Simulation summary

crystal; symmetry; case; theory; remark; result
H-phase Ti2AlN; -; -; PBEsol + Boltzmann transport; the same calculation in r2SCAN missed its lab check; "electron-phonon resistivity at 673 K along [100] 43.2 μΩ·cm; ρph along the c axis at 673 K 59.3 μΩ·cm; direction-averaged phonon-limited resistivity at 673 K 47.5 μΩ·cm"
Ta(HCl)(NH2)Cl2 adsorbed on the nitrogen-terminated (10-11) face of epsilon-phase TaN; -; -; rev-vdW-DF2; some starts fell apart, so it may be short-lived; "d(Ta_ads–N_surf), shortest 2.20 Å; shortest Ta(adsorbate)–Ta(surface) bond length 2.81 Å; d(Cl_ads–Ta_surf), shortest 2.53 Å; d(N_ads–Ta_surf), shortest 2.22 Å; length of the longest Ta-Cl bond within the adsorbed species 2.62 Å; intra-adsorbate Cl–H bond length 1.32 Å"
O interstitial in amorphous In-Ga-O (In:Ga = 2:1); -; at a site where it rests at charge 0 as a peroxide ion, with O bonded to Ga at 2.14 Å, In at 2.24 Å, In at 2.44 Å, and O bonded to Ga at 2.05 Å, In at 2.23 Å, In at 2.40 Å, In at 2.63 Å; HSE06; "a learned potential made the glass; not checked against measurements, and a related check on crystals missed; a single hole may be bound too weakly; one site in one model"; "(0/-) charge transition level below the CBM 0.92 eV; (-/2-) charge transition level below the CBM 1.49 eV; (0/-) charge transition level above the VBM 1.59 eV; (-/2-) charge transition level above the VBM 1.03 eV"
intermediate of the gas-phase ligand exchange Ir(acac)(CO)2 + AlCl3 → IrCl(CO)2 + Al(acac)Cl2; -; "singlet, with both the old and the new bonds; acac: acetylacetonate"; ωB97X-D3(BJ); -; "entropy with respect to the infinitely separated reactants (298 K, 1 bar) -175.4 J/(mol K); net charge of the first reactant fragment from Hirshfeld population analysis 0.27 e"
monoclinic NaGe6As6; C2/m; r²SCAN geometry, b < c < a setting; r²SCAN with spin–orbit coupling; -; average carrier speed at the Fermi level 4.63 ×10⁵ m/s
the reaction CCHCCHO* → CCHO* + CHC* on Mo(321); -; -; r²SCAN+rVV10//rev-vdW-DF2; not checked against measurements; ΔE of reaction with adsorbates at infinite separation -0.83 eV
gas-phase dissociative electron attachment e⁻ + SnCp(OH) → SnCp + OH⁻; -; -; ωB97M-V//ωB97X-D3(BJ); not checked against measurements; thermochemical threshold at 0 K 2.32 eV
4H-SiC; -; Fe_{i} defect, net spin moment: 3 μB for charge +1, 2 μB for charge 0, metastable defect configuration for charge 0; HISS; this method missed its lab check; "(+/0) charge transition level above the VBM 2.68 eV; (+/0) charge transition level below the CBM 1.01 eV"
AB-type thermal ALD cycle for Ir on Ir(111) (A = Ir(C5H5)(CO)2, B = H2O); -; doses: 10 Pa for 2 s then 100 Pa for 10 s, with 5 s purges; a mean-field microkinetic model on r²SCAN+rVV10//rev-vdW-DF2 (worse than guessing on published processes); "this model missed its lab check; the precursor already loosens a ligand as it lands; the model has no sink for the precursor's carbon, so any that stays limits growth; no growth of Ir, with solid C favoured; that may be false, as this functional puts deposition too far uphill"; "net Ir gain per ALD cycle at a substrate temperature of 100 °C 0.00 atoms/nm²; net Ir gain per ALD cycle at a substrate temperature of 200 °C 0.00 atoms/nm²; net Ir gain per ALD cycle at a substrate temperature of 300 °C 0.00 atoms/nm²; net Ir gain per ALD cycle at a substrate temperature of 400 °C 0.00 atoms/nm²"
bare (0001) face of ruthenium; -; "tricarbonyl(trimethylenemethane)ruthenium adsorbed on a full inhibitor layer of methanethiol (bound by MeSH → CH3S* + ½ H2; 6.3 per nm²), less one molecule per cell,, surface cell area 1.57 nm², p = 10 Pa"; transition-state theory on r²SCAN+rVV10; "not checked against measurements; with estimated vibrations"; common logarithm of the fraction of sites occupied by the intact molecule at equilibrium at 250 °C, disregarding reactions -8.5
reaction Al(dmap)Cl2* → AlCl2* + dmap* on Al/Ni-terminated NiAl(110); -; dmap: 1-dimethylamino-2-propoxide; RPBE//rev-vdW-DF2; DFT didn't follow the whole path; saddle-point energy with respect to the gaseous reactant 1.00 eV
decomposition of adsorbed SiCl3N(C(CH3)(NCH3))(CH3) to adsorbed Me-amd and SiCl3 on Si-terminated MnP-type RhSi(011) (lattice parameters b < a < c); -; Me-amd: N,N'-dimethylacetamidinate; r²SCAN+rVV10//rev-vdW-DF2; "the same calculation in rev-vdW-DF2 missed its lab check; a lower path, on which other bonds change too, may exist; only an estimate, as no saddle converged"; saddle-point energy with respect to the gaseous reactant 0.07 eV
amorphous In-Ga mixed oxide with a molar In-to-Ga ratio of 1:1; -; "O atom (of a hydroxyl; neighbours In at 2.26 Å (which has 6 O), In at 2.28 Å (5 O), In at 2.33 Å (6 O); H at 0.980 Å; 0.98 Å from the defect) at interstitial H (charge +1; as a hydroxyl; nearest metals In at 2.7 Å, In at 2.7 Å, Ga at 2.8 Å, In at 2.8 Å and In at 2.9 Å), 1 eV broadening applied, energy calibrant: measured ZnO peak"; LAK with a full core hole on r²SCAN geometries; "such values missed their lab check; a learned potential made the glass; includes a lasting rearrangement of the glass"; "rising-edge energy at 0.25 Mb in the O K-edge absorption spectrum 533.55 eV; O K-edge absorption centroid position in the 528–548 eV window 538.89 eV; O K-edge XAS peak position (1st of 2 peaks) 535.1 eV; O K-edge absorption peak energy (2nd of 2 peaks) 539.6 eV"
RhCl(CO)2···N2H4 precursor complex on the gas-phase protolysis pathway to Rh(NH2NH)(CO)2 + HCl; -; multiplicity = 1; PBE0-D3(BJ)//ωB97X-D3(BJ); not checked against measurements; enthalpy minus the summed enthalpies of the isolated reactants, all at 298 K -157.6 kJ mol⁻¹
a-SiO2 (4.1 OH/nm²); -; "MoCl5 adsorbed on a full inhibitor layer of bis(dimethylamino)dimethylsilane (bound by SiMe2(NMe2)2 + H* → SiC4H12N* + C2H7N; 2.1 per nm²), surface cell area 1.45 nm², p = 10 Pa"; transition-state theory on r²SCAN+rVV10; "not checked against measurements; one patch of a glass that a learned potential made; the slab has a lower form; with estimated vibrations"; common logarithm of the fraction of sites occupied by the intact molecule at equilibrium at 400 °C, disregarding reactions -7.0
gas-phase dissociative ionization e⁻ + Hf(SiMe3)(OMe)3 → Hf(SiMe3)(OMe)2 + OCH3⁺ (rearranged) + 2 e⁻; -; -; r²SCAN-D4//ωB97X-D3(BJ); not checked against measurements; thermochemical threshold at 0 K 12.73 eV
gaseous RuCl2(NH2); -; name: amidodichlororuthenium; ωB97M-V//ωB97X-D3(BJ); -; ΔE_elec (quartet − doublet) 0.18 eV
bilayer of H-WSTe (S-W-Te from the bottom) on WSe2 in AbA AcA stacking; -; sites labeled bottom to top, uppercase for anions and lowercase for cations, strained to the same lattice parameter; rev-vdW-DF2; not checked against measurements; electrostatic potential difference (vacuum above minus vacuum below) 1357.9 mV
NH2/NH-terminated β-Si3N4(0001) (6.0 NH2/nm², 6.0 NH/nm²); -; etch step (*N)2(*NH)SiH + H2O(g) → (*N)2(*NH)Si(OH) + H2(g) (H2O replacing H), 1.50 nm² supercell; r²SCAN+rVV10; -; "Si-O distance at the transition state (a bond that the reaction forms) 1.96 Å; H-H distance at the transition state (a bond that the reaction forms) 1.01 Å; scissile O–H bond length in the transition structure 1.19 Å; scissile Si–H bond length in the transition structure 1.73 Å; lower bound for the imaginary wavenumber at the transition state 1042 cm⁻¹"
Mo native oxide, modeled as a-MoO3 with 4.1 OH/nm²; -; "reaction MoCl5 → MoCl4* + Cl* at a full inhibitor layer of 3-hexyne (bound by hexyne + H* → C6H11*; 2.7 per nm²), 1.46 nm² surface unit cell"; optB88-vdW//r²SCAN+rVV10; "not checked against measurements; an unconfirmed saddle; may be too low, as electrons probably enter the slab's coarsely sampled conduction band; one patch of a glass that a learned potential made"; "apparent barrier (transition state vs. separated reactants) -1.07 eV; ΔETS, inhibited minus uninhibited surface, each at its best site -0.19 eV"
the gas-phase dissociative electron attachment e⁻ + SnH2Et → SnH2 + C2H5⁻; -; -; CCSD(T)//ωB97X-D3(BJ); not checked against measurements; thermochemical threshold at 0 K 1.77 eV
underdense amorphous InGaZnO4 of density 5.24 g/cm³; -; "O atom (neighbours In at 2.11 Å (which has 4 O), In at 2.14 Å (4 O), In at 2.20 Å (5 O), In at 2.32 Å (6 O); 3.58 Å from the defect) at an O vacancy holding one H (charge 0; as H on metal; the missing O was bonded to 2 In and 1 Zn; nearest metals In at 1.8 Å, In at 1.9 Å, Zn at 2.2 Å, Zn at 2.5 Å and In at 3.5 Å)"; HSE06 on r²SCAN geometries; "not checked against measurements; a learned potential made the glass; this form is never the stable one in HSE06"; "¹⁷O isotropic hyperfine coupling constant -40.3 MHz; smallest-magnitude ¹⁷O A-tensor principal component -31.8 MHz; principal ¹⁷O HFCC (middle in magnitude) -31.9 MHz; principal ¹⁷O HFCC (largest in magnitude) -57.3 MHz"
rutile TiO2 with 1 Sn for Ti in 8 formula units; -; (101) film clamped to the lattice of RuO2, space group P-1, the ideal rutile cell's axes; LDA; "not checked against measurements; functionals disagree on whether it's polar; for one orientation of the dopants; undoped rutile TiO2 comes out much too soft; includes local shifts around the defects"; ionic dipole moment per unit volume from formal charges 0.0 μC/cm2
Y-doped polar orthorhombic Hf0.5Zr0.5O2 (Pca2₁) with Y on 6.25% of cation sites and charge-compensating vacancies on 1.56% of O sites; -; (001) film, -3% epitaxial strain, one Hf15Zr15Y2O63 SQS supercell; r²SCAN+rVV10; -; "effective coordination of O atoms 3.4; average length of bonds to O 2.115 Å"